DFT results

1. trigonal InGaAlAs3 [P3m1, trigonal]: SevenNet-0 (machine-learned potential) shear modulus (Hill average) 22.05 GPa, Young's modulus (Hill average) 58.06 GPa, elastic constant C11 86.26 GPa, elastic constant C12 38.19 GPa, elastic constant C13 32.97 GPa, elastic constant C33 94.56 GPa